DFT results

As on C's site next to interstitial C in C [Fd-3m] (charge 0, spin 1/2, about Cs symmetry, nucleus: C with 4 C at 1.45 to 1.59 Å, 2.27 Å from the atom with the most spin, mean of 2 alike) was studied in HSE06 (remark: its atoms moved far from the named sites), where its isotropic ¹³C hyperfine coupling constant equals 30.6 MHz, its anisotropic ¹³C HFC A$_{aniso}$ (A∥ = A$_{iso}$ + 2A_aniso) equals 3.48 MHz, its site spin magnetisation (Voronoi-cell integration) equals 0.028 electrons, its integrated s spin density inside the atomic PAW sphere equals 0.004 electrons and its p-projected spin magnetization within the atom's PAW sphere equals 0.015 electrons. Within r2SCAN on HSE06 geometries, C on Si's site next to interstitial H in 3C-SiC [F-43m] (3C polytype, charge 0, spin 1/2, about C3v symmetry, nucleus: C with 1 C at 1.57 Å and 3 Si at 1.90 to 1.95 Å, 1.57 Å from the atom with the most spin, mean of 3 alike) (remark: in a test radical the isotropic part was over 25% off the all-electron value) is found to have an isotropic ¹³C hyperfine coupling constant of -9.92 MHz and an anisotropic ¹³C HFC A$_{aniso}$ (A∥ = A$_{iso}$ + 2A_aniso) of 1.47 MHz.